First-principles data

crystal	symmetry	method	result
ScAl3N4	Cm	r²SCAN	average partial charge on scandium by Bader partitioning 1.87 e; average partial charge on aluminum by Bader partitioning 2.48 e; average partial charge on nitrogen by Bader partitioning -2.32 e
Y3ScCSb2	Immm, orthorhombic	r²SCAN	DOS at EF 0.57 per eV per atom
Ti3CrRh2	Cmmm, orthorhombic	r²SCAN	bulk modulus B 201 GPa
NH4MgPO4·6H2O	Pmn21, orthorhombic	r²SCAN+rVV10	density-of-states mass of conduction electrons 0.51 m_e; effective density of states in the conduction band at 300 K 9.2e+18 per cm³; energy offset of the second conduction band from the first 1.14 eV; effective mass of a hole (m*h) 16 m_e; hole DOS effective mass 16 m_e; effective density of states for holes at T = 300 K 1.6e+21 per cm³
Nb4Mo11B20	Immm, orthorhombic	r²SCAN	E_form -0.58 eV atom⁻¹
Co3Pt	Pmmm	r²SCAN	σ_abs/V for a small spherical nanoparticle in water at λ = 400–700 nm 13 μm²/μm³; σ_abs/V for a small spherical nanoparticle in water at λ = 700–1350 nm 3.3 μm²/μm³
Ag3Sn4	C2/m, monoclinic	r²SCAN	Fermi-level DOS including spin-orbit effects 0.36 per eV per atom
Y6NiCu2	Immm	r²SCAN	average Bader volume per Y atom 22.0 Å3; average Bader volume per Ni atom 36.0 Å3; average Bader volume per Cu atom 27.0 Å3
Ca5Al5Sn	P-6m2	r²SCAN	shear elastic modulus 27.6 GPa; Young modulus 68.8 GPa; Poisson ratio 0.25; D_calc 2.71 g/cc; bulk modulus B 45.5 GPa; A^U 0.16
Sr2AuGe2	C2/m	r²SCAN	ε″ (interband, 0.5 eV) 14; ε″ (interband, 0.75 eV) 12; ε″ (interband, 1 eV) 15; ε″ (interband, 1.25 eV) 14; ε″ (interband, 1.5 eV) 13; ε″ (interband, 2 eV) 11
Cs2Rb2CdP2	R-3m, rhombohedral	r²SCAN+SOC	r2SCAN band gap with spin-orbit coupling 1.08 eV
La2Y2S3	C2/m, monoclinic	r²SCAN+rVV10	C11 98.6 GPa; C12 51.5 GPa; C13 56.4 GPa; C22 118 GPa; C23 40.1 GPa; C33 139 GPa
Sn4AsSeS2	P2/m	r²SCAN+rVV10	ε″ (interband, 0.5 eV) 22; ε″ (interband, 0.75 eV) 6.5; ε″ (interband, 1 eV) 5.9; ε″ (interband, 1.25 eV) 7.8; ε″ (interband, 1.5 eV) 18; ε″ (interband, 2 eV) 43
Pt3AuSn6	R-3m	r²SCAN	ε″ (interband, 3 eV) 14; ε″ (interband, 5 eV) 7.4
Bi3PS3	P21/m	r²SCAN+rVV10	distance to the convex hull 71 meV per atom; cohesion energy 3.17 eV atom⁻¹; D_calc 6.75 g/cc; E_form (SOC) -0.138 eV atom⁻¹
ErReB4	Pbam	r²SCAN	ε″ (interband, 3 eV) 13; ε″ (interband, 5 eV) 11